Computed values

formula; symmetry; theory; result
LiAlC; Pnma; DD-r2SCANH; bandgap difference (lowest direct − fundamental, DD-r2SCANH) 0.00 eV
HgBe7Te8; C2; r2SCAN+rVV10; "density 5.60 g/cc; E_compound − E_competing phases 19 meV/atom; E_coh per atom 3.39 eV per atom"